First-principles data

Br(ads) on Al-terminated gamma-TiAl(110); rev-vdW-DF2; shortest Br–Al bond length between adsorbate and surface 2.57 Å